According to r2SCAN meta-GGA, He at a vacancy trap on the N sublattice of TaN (space group P-62m) (He adjacent to 3 Ta and 1 N) has a nearest He–Ta separation of 1.77 Å, a nearest He–N separation of 1.94 Å and a d(He–V_N) with the vacancy at the nearest ideal N site of 1.11 Å. According to HSE06 hybrid DFT, F on O's site next to Zr on Hf's site in HfO2 (space group Pca21) (charge 0, spin 1/2, on the O site with 3 Hf at a mean 2.10 Å, about C1 symmetry, nucleus: O with 3 Hf at 2.13 to 2.18 Å and 1 Zr at 2.19 Å, 2.19 Å from the atom with the most spin) (remark: the electron may be partly the host's own) has a ¹⁷O principal hyperfine coupling constant (smallest in magnitude) of 3.24 MHz, an oxygen-17 hyperfine interaction tensor eigenvalue with the middle absolute value of 4.80 MHz, a ¹⁷O A-tensor eigenvalue of largest magnitude of -15.6 MHz and a core correction A1c to the ¹⁷O Fermi-contact hyperfine coupling of 3.67 MHz. At the PBEsol on rescaled r2SCAN geometries level, a freestanding 1.87 nm thick membrane with (110) surface orientation, made of OsSi (space group Pm-3m) (9-atomic-layer film with current flowing along [1-10] at 300 K) (remark: not checked against measurements) shows a conductance per unit width in the ballistic limit (Fermi energy shifted by -0.2 eV) of 15.3 G₀/nm, a conductance per unit width in the ballistic limit (Fermi energy shifted by -0.1 eV) of 13.7 G₀/nm, a conductance per unit width in the ballistic limit (Fermi energy shifted by +0.1 eV) of 10.2 G₀/nm and a conductance per unit width in the ballistic limit (Fermi energy shifted by +0.2 eV) of 9.27 G₀/nm. According to r2SCAN+rVV10 on rev-vdW-DF2 geometries, an ordered monolayer of the carboxylic acid C12H24O3 (R-COOH → RCOO* + ½ H2, R = 11-hydroxyundecyl) on unmodified tantalum (110) (molecules packed at 3.72 per nm², 2 to a cell) (remark: not checked against measurements) has a work function Φ of the uncoated substrate of 5.01 eV. At the DFT (PBEsol) level, the band of the symmetric Rh-C stretch of CH3 bonded to two Rh (one mode per cell) at the reacting site after the step OMe* → O* + CH3* (earlier: OMe is adsorbed alone) on bare Rh(111) (1.0 nm² cell) (remark: such values missed their lab check in r2SCAN+rVV10; the product may have lower forms) shows an ω_harm of 450 cm-1. At the ωB97X-D3(BJ) level, the first-order saddle point on the gas-phase ligand-exchange pathway from GaF3 + GeH4 to GaHF2 + GeH3F (on the singlet surface) shows a Ga-F distance (breaking bond) of 1.88 Å, a Mayer bond order for the Ga-F bond being cleaved of 0.58, a Ge-H distance (breaking bond) of 1.89 Å, a Mayer bond order for the Ge-H bond being cleaved of 0.39, a forming Ga–H bond length of 1.65 Å and a Mayer bond order (MBO) of the Ga–H bond being formed of 0.55. At the optB86b-vdW on r2SCAN geometries level, platinum at the molybdenum position (Pt_{Mo}) in Mo2C (space group Pbcn) (element-rich limits at μi = μi(pure element) or where a vacancy formation energy reaches zero, other compounds neglected) (remark: not checked against measurements) shows a defect formation energy of dissolved Pt, Mo-rich chemical potentials, bulk Pt reference of 1.59 eV and a defect formation energy of dissolved Pt, C-rich chemical potentials, bulk Pt reference of 1.31 eV. According to r2SCAN+rVV10, an AbbA–CbbC-stacked antiparallel homobilayer of GaSe-type InTe (stacking listed bottom to top, anions in uppercase) has a van der Waals gap (distance between facing atomic planes) of 3.347 Å, a rigid-layer shear mode frequency of 12.0 cm-1 and an interlayer breathing frequency ωLB in the rigid-layer model of 18.4 cm-1. At the rev-vdW-DF2 on r2SCAN+rVV10 geometries level, Y adatom on freestanding 1H-MoS2 (monolayer) with one Mo atom substituted by Nb (remark: the same calculation in r2SCAN+rVV10 missed its lab check) shows an E_ads at the most favorable site, referenced to the isolated atom, positive for binding of 4.13 eV, an ETS (through-sheet penetration, free atom = 0) of 1.49 eV, a ΔE_min (ref. adatom on pristine sheet) of -1.60 eV and a transition-state energy of through-layer migration, adatom on the pristine layer as reference of 4.02 eV. According to r2SCAN meta-GGA, the sulfur-scandium pair (S_{N}–Sc_{Ga}) in wurtzite GaN (charge +1, C3v symmetry, local vibrational mode: the highest of 2, 2-fold degenerate, in a phonon gap) (remark: its lab check passed, but had no case like this) has a harmonic vibrational wavenumber of 397 cm-1 and a harmonic LVM frequency with the defect's S as S-34 instead of S-32 of 388 cm-1. According to r2SCAN+rVV10, the reaction O-H* + ZrCp(NMe2)3 → O-Zr(NMe2)3* + CpH (first ligand exchange) on α-cristobalite SiO2(101) with 4.9 single silanols per nm² (1.63 nm² cell) has a ZPE contribution to Ea (from the adsorbed state) of -0.14 eV, a ΔZPE (separated reactants → transition state) of -0.15 eV and a vibrational zero-point contribution to the adsorption energy ΔE_ads in the pre-reaction complex of 0.00 eV. According to rev-vdW-DF2, fluorine ingress at the (111) face of copper (F coverage 5.9 nm⁻² (3 per cell), least strongly bound atom, lowest-energy adsorption site → lowest-energy subsurface site (depth ≤ 2.15 Å), others stay on the surface) (remark: not checked against measurements; a lower route may have been missed; rough, as the saddle is mainly a motion of other atoms; the saddle leads to a state with another adatom moved) has a zero-point energy (ZPE) contribution to the activation barrier of 0 eV and a prefactor of the rate constant at 300 °C of 2.2e+12 s⁻¹. At the r2SCAN meta-GGA level, Bi at the Σ5 (001) twist boundary in body-centred cubic Mo (one impurity atom per 0.99 nm²) (remark: not checked against measurements) shows a free-surface segregation energy, ΔE_seg^FS, relative to substitutional solute in bulk Mo, for the lowest-energy site on either fracture surface (negative = segregation favored) of -4.92 eV. At the r2SCAN meta-GGA level, an O atom (bonded to 2 Ga and 1 Zn; 3.88 Å from the defect) at interstitial H (charge +1; as a hydroxyl; nearest metals Ga at 2.4 Å, Ga at 2.5 Å, Ga at 2.7 Å, Ga at 3.1 Å and Ga at 3.4 Å) in amorphous Ga-Zn oxide (Ga:Zn = 5:1) (remark: not checked against measurements; a learned potential made the glass; includes a lasting rearrangement of the glass; without the cell's charged background, about 0.2 eV higher per unit of positive charge; with the core hole its sign may differ) shows an initial-state chemical shift of the O 1s binding energy from its mean in the defect-free film of 0.13 eV and a ΔEB(O 1s, initial state) with respect to the same site in the defect-free cell of 0.09 eV. According to optB88-vdW//rev-vdW-DF2, the reaction Cu(hfac)(vtms)* + H* → Cu(vtms)* + Hhfac* on Al/Cu-terminated η2-CuAl(001) (axes b < c < a) (Hhfac: hexafluoroacetylacetone (enol), hfac: hexafluoroacetylacetonate, vtms: vinyltrimethylsilane, SiC5H12) (remark: this method puts whole depositions too far uphill) has a ΔE_rxn (species adsorbed separately) of 0.14 eV. According to HSE06 hybrid DFT, the aluminum-yttrium pair (Al_{Zr}–Y_{Zr}) in monoclinic ZrO2 (space group P21/c) (charge -1, spin 1/2, about C1 symmetry, nucleus: O with 3 Zr at 2.11 to 2.17 Å and 1 O at 2.18 Å, 2.18 Å from the atom with the most spin) (remark: this charge is never the stable one) has a spin-up minus spin-down p occupation in the atom's PAW sphere of 0.353 electrons. At the ωB97X-D3(BJ) level, the gas-phase oxidative addition Rh(hfac)(CO)2 + NH3 → RhH(hfac)(NH2)(CO)2 (hfac: hexafluoroacetylacetonate) shows a ΔS of reaction at 1 bar and 298 K of -144.4 J/(mol K) and a ZPE contribution to the enthalpy of reaction of 1.9 kJ/mol. At the r2SCAN meta-GGA level, Si replacing Ir at the coincidence interface of IrAl(110) with O-terminated α-quartz SiO2(0001) (areal solute density 1/1.27 nm⁻², commensurate 10:6 surface cells, θ = 0°, ε(SiO2) = 1.4%, -0.6%) (remark: this method missed its lab check; an idealized interface, with no sites tried inside the SiO2; the partner has distorted; the host has moments that may be an artifact; a lower, rearranged form isn't counted; the conductor would break within itself first; the fracture surfaces are metastable; the bare oxygen-rich face may have a lower form) shows a Rice-Wang change in work of separation per solute atom, solute on the IrAl fracture surface (negative if embrittling) of 1.18 eV and a change in interfacial work of separation ΔW_sep per area, solute on the IrAl side after fracture of 0.15 J m-2. At the r2SCAN meta-GGA level, C on Si's site with added H near the interface of nitrided SiO2 on 4H-SiC(11-20) (6.8 Å into the 4H-SiC from interface 1) (remark: one site in one model; not checked against measurements) shows an Eb vs. free H atom (EF = Ec of 4H-SiC, > 0 if bound) of 2.05 eV. According to HSE06+rVV10 on r2SCAN+rVV10 geometries, one Zr atom on free-standing monolayer 1H-MoS2 with O in place of both S atoms of one column (remark: the same calculation in r2SCAN+rVV10 missed its lab check) has an ETS (through-sheet penetration, free atom = 0) of -2.60 eV and a transition-state energy of through-layer migration, adatom on the pristine layer as reference of 0.53 eV. According to rev-vdW-DF2, an ordered monolayer of the alkene C14H28 (C-H* + R-CH=CH2 → C-CH2CH2R*, R = dodecyl) on diamond(111) with complete H termination of the top C atoms, one H each (remark: not checked against measurements; a small difference, which magnifies errors) has a ΔE per added molecule (3.65 → 4.56 molecules/nm², ΔE < 0 favorable) of -1.8 eV and a ΔE per added molecule (4.56 → 5.21 molecules/nm², ΔE < 0 favorable) of -1.1 eV. According to a mean-field microkinetic model on r2SCAN+rVV10//rev-vdW-DF2 (worse than guessing on published processes), the RhH(PF3)4/Al(N(CH3)2)3/H2 thermal ALD process for RhAl on Al/Rh-terminated RhAl(110) (doses: 10 Pa for 2 s then 100 Pa for 10 s then 100 Pa for 10 s, with 5 s purges) (remark: this model missed its lab check; growth from the precursor alone may be false; saturation is unsure, as dense layers rebuild the surface; unlimited, CVD-like growth from an endless supply of gas, with solid AlP favoured; the co-reactant alone keeps depositing its own metal) has a net per-cycle Al growth at 400 °C of 0.40 atoms/nm². According to optB88-vdW on rev-vdW-DF2 geometries, an ordered monolayer of the phosphonic acid C4H11O3P (R-PO(OH)2 → RPO3H* + ½ H2, R = butyl) on unpassivated tetragonal W2N(001) slab with the β-Mo2N structure (molecules packed at 3.64 per nm², 2 to a cell) (remark: this kind of calculation missed its lab check; such changes were mostly too negative; noisy by about 0.05 eV) has a coating-induced work function change of -2.01 eV. At the ωB97X-D3(BJ) level, the gas-phase abstraction Rh(EtCp)(CO)2 + F → Rh(cyclo[C(CH2CH2)CHCHCHCH])(CO)2 + HF shows a Hirshfeld charge of Rh in the first product of 0.21 e, a F-H bond length in the second product (bond formed by the reaction) of 0.93 Å, a Mayer bond order of the new F-H bond in the second product of 0.97 and a q(F) (Hirshfeld, second product) of -0.22 e. At the r2SCAN+rVV10//rev-vdW-DF2 level, the reaction Al(acac)(CH3)2* → Al(acac)(CH3)* + CH3* on Al/Cu-terminated θ-CuAl2(101) (acac: acetylacetonate) (remark: the same calculation in rev-vdW-DF2 missed its lab check) shows a forward activation barrier from the adsorbed reactant of 0.59 eV and a transition-state energy referenced to the vapor-phase reactant of -0.73 eV. According to r2SCAN meta-GGA, an O atom (bonded to 3 In and 1 Zn; to 4 In without the defect; 2.41 Å from the defect) at an O vacancy (charge +2; the missing O was bonded to 3 In and 1 Zn; nearest metals Zn at 2.2 Å, In at 2.4 Å, In at 2.5 Å, In at 2.6 Å and In at 3.0 Å) in a-In–Ga–Zn–O with cation ratio In:Ga:Zn = 5:1:3 (remark: not checked against measurements; a learned potential made the glass; without the cell's charged background, about 0.2 eV higher per unit of positive charge; with the core hole its sign may differ) has an initial-state chemical shift of the O 1s binding energy from its mean in the defect-free film of 0.20 eV and a ΔEB(O 1s, initial state) with respect to the same site in the defect-free cell of 0.18 eV. According to DFT (PBEsol), the band of the O-H stretch of weakly hydrogen-bonded OH bonded to Al (3 modes per cell) at the reacting site before the step O-H* + Hf(NMe2)4 → O-Hf(NMe2)3* + HNMe2 on AlN(10-10) surface with each top-layer Al capped by one OH and each top-layer N by one H (0.9 nm² supercell) has a harmonic freq. (intensity-weighted avg.) of 3616 cm-1. At the r2SCAN on r2SCAN+rVV10 geometries level, a Ru atom (in a molecule with no bond to the surface; bonded to 10 C) of intact adsorbed (benzene)(1,3-cyclohexadiene)ruthenium on a-Al2O3 (7.2 OH/nm²) (at a coverage of 0.90/nm²) (remark: one small patch, and a learned potential made the glass; the surface is metastable, as it has a lower form) shows a ground-state partial charge on Ru from Bader analysis of 0.60 e, a final-state Bader charge of Ru, including the core-hole charge of 0.32 e and a number of electrons gained by the adsorbate on core-hole formation from Bader analysis, which overestimates the charge transfer of 0.07. According to LAK on r2SCAN geometries, a Ga atom (bonded to 4 O; 3.49 Å from the defect) at interstitial H (charge -1; as H on metal; nearest metals Zn at 1.7 Å, Zn at 1.8 Å, Ga at 3.0 Å, Ga at 3.1 Å and Ga at 3.1 Å) in amorphous Ga-Zn oxide (Ga:Zn = 1:1) (remark: such values missed their lab check; a learned potential made the glass; usually not the lowest form at this charge) has a NQCC C_Q for Ga-71 of 13.2 MHz. At the PBEsol on HSE06 geometries level, the selenium-hydrogen pair (Se_{As}–H_{i}) in zinc-blende GaAs (space group F-43m) (charge +1, spin 1/2, about C3v symmetry, nucleus: H with 1 Ga at 1.69 Å and 1 Se at 1.76 Å, part of the defect, 1.76 Å from the atom with the most spin) (remark: this charge is never the stable one) shows an A_iso(¹H) of 194 MHz, a ¹H anisotropic hyperfine constant b (A∥ = a + 2b) of 12.7 MHz and an atomic spin population (Voronoi partitioning) of 0.202 electrons. At the r2SCAN+rVV10 level, the band of the bend of CH bonded to two C, Pt and Ru (mixed with the twist of CH2 bonded to C and Ru; the 3rd highest in wavenumber of 8 such; one mode per cell) at the reacting site after the step Pt(MeCp)Me3 → C9H15Pt* + H* (Pt(MeCp)Me3 dissociates at a C-H bond of the ring's methyl) on Ru(0001) (clean) (1.0 nm² supercell) (remark: such values missed their lab check in r2SCAN+rVV10; the product may have lower forms) shows an ω_harm of 1216 cm-1 and a harmonic vibrational frequency upon H-to-D isotopic substitution of 967 cm-1. According to LAK with a full core hole on r2SCAN geometries, an O atom (neighbours Ga at 1.83 Å (which has 4 O), Zn at 1.88 Å (4 O), Zn at 1.90 Å (5 O)) in amorphous InGaZnO4 with a low mass density of 5.53 g cm⁻³ (quenched sample no. 4, free of defects, convolved with a 1 eV broadening function, energies calibrated on the observed peak of ZnO) (remark: not checked against measurements; a learned potential made the glass) has a σ_peak (O K-edge absorption, 1st of 2 peaks) of 1.09 Mb and an oxygen K-edge photoabsorption cross section at peak 2 of 2 of 0.52 Mb.